{"compound": "substitutional Cl on one Se site with an adjacent Se vacancy on the opposite side of free-standing monolayer 2H-MoSe₂", "method": "r2SCAN+rVV10", "most stable charge with Fermi level in mid gap [e]": 0.00}